| formula | space group | case | method | remark | result |
|---|---|---|---|---|---|
| amorphous Ge₂As₃Se₅ with one added Rh atom | - | q = +3, midgap Fermi level, mean over the most stable site in each supercell | r2SCAN+rVV10 on r2SCAN geometries | not checked against measurements; a learned potential made the glass; the guest binds to a flaw of the glass in some cells; the glass settled further in some cells | solution energy with bulk rhodium as the reference state 1.43 eV; E_sol vs. isolated Rh atom -4.36 eV |
| elemental tantalum (Ta) | Im3̄m, cubic | substitutional Ir (IrTa) | PBEsol on r2SCAN geometries | not checked against measurements | E_sol(Ir) vs. bulk Ir -1.77 eV |
| columbium carbide (NbC) | Fm3̄m, cubic | Cr interstitial (Crᵢ) | r2SCAN | not checked against measurements | E_sol(Cr) vs. bulk Cr 5.97 eV |
| amorphous SiO2 with one OH group to six Si (modelled as Si36O75H6) | - | one NO molecule, at one cell's lowest site, centred 3.14 Å from the nearest atom of the undisturbed glass, closest contact N to O 2.90 Å | r2SCAN+rVV10 | not checked against measurements; the glass is a bond-switching model; the search can miss sites where the gas takes an electron or reacts | solution energy E_sol (gas-phase reference, negative = bound) -0.36 eV; zero-point energy correction to the solution energy 0.03 eV |
| tantalum(III) nitride (TaN) | P6̄2m, hexagonal | Zn dopant on a Ta site (ZnTa), energetically preferred site among the inequivalent ones | RPBE on r2SCAN geometries | not checked against measurements; may not be converged with the cell's size | solution energy of Zn relative to bulk Zn and bulk Ta 2.91 eV |
| tungsten hemicarbide (W₂C) | P3̄1m, trigonal | La dopant on a W site (LaW), chemical-potential range limited by precipitation of the pure elements or by vacancies forming spontaneously, without other compounds as competing phases | optB86b-vdW on r2SCAN geometries | not checked against measurements | defect formation energy of dissolved La, W-rich chemical potentials, bulk La reference 2.96 eV; defect formation energy of dissolved La, C-rich chemical potentials, bulk La reference 2.88 eV |
| iridium(IV) oxide (IrO₂) | P4₂/mnm, tetragonal | vanadium interstitial | r2SCAN | not checked against measurements | E_sol(V) vs. bulk V -0.72 eV |
| iridium monosilicide (IrSi) | Pnma, orthorhombic | Ta interstitial (Taᵢ) | RPBE on r2SCAN geometries | not checked against measurements; it pushes an atom of Ir off its site | E_sol(Ta) vs. bulk Ta 1.89 eV |
| tungsten silicide (WSi₂) | I4/mmm, tetragonal | Cl bound to the Si vacancy, Cl adjacent to 5 W and 5 Si, including the cost of creating the Si vacancy, relative to gas-phase Cl₂ and pure silicon | RPBE on rescaled r2SCAN geometries | not checked against measurements; vacancy energies converge slowly with the cell's size in this crystal | solution energy without ZPE correction 4.13 eV; solution energy including r2SCAN zero-point energy 4.16 eV |
| nickel disilicide (NiSi₂) | Fm3̄m, cubic | Pt dopant on a Si site (PtSi) | PBEsol on r2SCAN geometries | not checked against measurements; may not be converged with the cell's size | solution energy of Pt relative to bulk Pt and bulk Si -0.98 eV |
| TaTiN₂ | I4₁/amd, tetragonal | Na dopant on a Ta site (NaTa), alloy with an ordered atomic arrangement | PBEsol on r2SCAN geometries | not checked against measurements | solution energy of Na relative to bulk Na and bulk Ta 1.13 eV |
| titanium (Ti) | P6₃/mmc, hexagonal | substitutional Ir (IrTi) | RPBE on r2SCAN geometries | not checked against measurements | E_sol(Ir) vs. bulk Ir -1.15 eV |
| dipalladium silicide (Pd₂Si) | P6̄2m, hexagonal | Cu interstitial (Cuᵢ) | optB86b-vdW on r2SCAN geometries | not checked against measurements | E_sol(Cu) vs. bulk Cu 0.39 eV |
| MoN | Pnma | interstitial Br, most stable site, Br taken from Br2 gas | RPBE on rescaled r2SCAN geometries | not checked against measurements; the defect's cell may have distorted, which slightly raises its energy; the small cell strains the interstitial, raising its energy | solution energy without ZPE correction 8.02 eV; solution energy including r2SCAN zero-point energy 8.06 eV |
| AlTa₂C | P6₃/mmc, hexagonal | N bound to the Al vacancy, N coordination: 3 Al + 2 Ta, incl. E_f(V_Al) vs. elemental Al, N source: NH₃, H₂ released | r2SCAN | not checked against measurements; a site further from the vacancy may bind it more | solution energy without ZPE correction 2.42 eV; ZPE-corrected solution energy 2.01 eV |
| amorphous Y₂O₃ with one added Ru atom | - | q = +2, midgap Fermi level, mean over the most stable site in each supercell | r2SCAN | not checked against measurements; a learned potential made the glass; the glass settled further in some cells | solution energy with bulk ruthenium as the reference state 2.30 eV; E_sol vs. isolated Ru atom -3.97 eV |
| ZrC | Fm-3m | Ir on C's site | optB86b-vdW on r2SCAN geometries | not checked against measurements | solution energy of Ir relative to bulk Ir and diamond 4.97 eV |
| Mo2C | Pbcn | Pd on Mo's site, rich limits set by the pure elements or spontaneous vacancies, ignoring other compounds | r2SCAN | not checked against measurements | defect formation energy of dissolved Pd, Mo-rich chemical potentials, bulk Pd reference 1.50 eV; defect formation energy of dissolved Pd, C-rich chemical potentials, bulk Pd reference 1.25 eV |
| molybdenum monophosphide (MoP) | P6̄m2, hexagonal | Li dopant on a Mo site (LiMo) | r2SCAN | not checked against measurements | solution energy of Li relative to bulk Li and bulk Mo 1.08 eV |
| platinum dialuminide (PtAl₂) | Fm3̄m, cubic | Br interstitial (Brᵢ), energetically most favorable site, Br from gaseous Br₂ dislodges Pt and takes its place, 8 Al and 1 Pt around Br, host Pt moved off regular sites | RPBE on rescaled r2SCAN geometries | not checked against measurements; the lowest interstitial has a host atom off its site, which may take a high barrier to reach; in the undisturbed crystal it would dissolve less, bind to vacancies much more strongly and perhaps move faster | solution energy without ZPE correction 1.47 eV; solution energy including r2SCAN zero-point energy 1.48 eV |
| amorphous Y2Si2O7 | - | one Kr atom, at one cell's lowest site, centred 2.58 Å from the nearest atom of the undisturbed glass, closest contact Kr to O 2.79 Å | rev-vdW-DF2 on r2SCAN+rVV10 geometries | not checked against measurements; a learned potential made the glass | solution energy E_sol (gas-phase reference, negative = bound) 0.70 eV |
| amorphous GeSe | - | one N2 molecule, at one cell's lowest site, centred 3.33 Å from the nearest atom of the undisturbed glass, closest contact N to Ge 3.27 Å | r2SCAN+rVV10 | not checked against measurements; a learned potential made the glass | solution energy E_sol (gas-phase reference, negative = bound) -0.26 eV; zero-point energy correction to the solution energy 0.03 eV |
| AlTiN₂ | I4₁/amd, tetragonal | S bound to the N vacancy, S with 3 Al, 3 Ti, 2 N neighbours, energy includes forming the N vacancy, S source H₂S with H₂ as by-product, removed N to the pure element | PBEsol on rescaled r2SCAN geometries | not checked against measurements | solution energy without ZPE correction 3.90 eV; solution energy including r2SCAN zero-point energy 3.85 eV |
| copper (Cu) | Fm3̄m, cubic | substitutional Os (OsCu) | RPBE on r2SCAN geometries | not checked against measurements | E_sol(Os) vs. bulk Os 1.56 eV |
| divanadium nitride (V₂N) | P3̄1m, trigonal | In interstitial (Inᵢ) | optB86b-vdW on r2SCAN geometries | not checked against measurements | E_sol(In) vs. bulk In 7.40 eV |
| vanadium(IV) carbide (VC) | Fm3̄m, cubic | O bound to the C vacancy, O coordinated by 6 V, vacancy formation energy included, O referenced to O₂ gas and removed C to elemental C | RPBE on rescaled r2SCAN geometries | not checked against measurements; run without spin, though r2SCAN would give the crystal moments | solution energy without ZPE correction -2.77 eV; solution energy including r2SCAN zero-point energy -2.75 eV |
| NbAl3 | I4/mmm | Co on Al's site, the lowest of the inequivalent sites, rich limits set by the pure elements or spontaneous vacancies, ignoring other compounds | PBEsol on r2SCAN geometries | not checked against measurements | defect formation energy of dissolved Co, Nb-rich chemical potentials, bulk Co reference 0.58 eV; defect formation energy of dissolved Co, Al-rich chemical potentials, bulk Co reference 1.15 eV |
| amorphous ZrO₂ with one added Rh atom | - | net charge 0, mean of per-cell minimum-energy sites | HSE06 on r2SCAN geometries | not checked against measurements; a learned potential made the glass | E_sol vs. isolated Rh atom -2.37 eV |
| metallic silver (Ag) | Fm3̄m, cubic | substitutional La (LaAg) | optB86b-vdW on r2SCAN geometries | not checked against measurements | E_sol(La) vs. bulk La -0.17 eV |
| Ti5Si3 | P63/mcm | Ge on Ti's site, the lowest of the inequivalent sites | RPBE on r2SCAN geometries | not checked against measurements | solution energy of Ge relative to bulk Ge and bulk Ti 2.09 eV |
| trinickel silicide (Ni₃Si) | Pm3̄m, cubic | Cl interstitial (Clᵢ), most favorable position, Cl 6-fold coordinated by Ni, with respect to Cl in gaseous Cl₂ | r2SCAN | not checked against measurements; the small cell strains the interstitial, raising its energy | solution energy without ZPE correction 6.57 eV; ZPE-corrected solution energy 6.62 eV |
| zirconium boride (ZrB₂) | P6/mmm, hexagonal | Si interstitial (Siᵢ) | optB86b-vdW on r2SCAN geometries | not checked against measurements; may not be converged with the cell's size; it pushes an atom of B off its site | E_sol(Si) vs. bulk Si 7.23 eV |